crystal & space group & functional & remark & excess enthalpy over a mechanical mixture of I$\bar{4}$2m Cu$_{2}$ZnGeSe$_{4}$ and I$\bar{4}$2m Cu$_{2}$ZnSiSe$_{4}$ [meV/atom] \\
\hline
Cu$_{4}$Zn$_{2}$SiGeSe$_{8}$ & Amm2, orthorhombic & HSE03 & doubtful: it includes the strain energy of another functional's geometry & 0.927 \\